First-principles data

* Pd12AuSn3 (No. 123): SOGGA density of states within about 0.4 eV of the Fermi level 0.726 states/eV per atom